r2SCAN run on Co6Ni7Cu (P3m1) finished: lattice parameter along the a axis = 2.467 angstrom, c lattice constant = 28.31 angstrom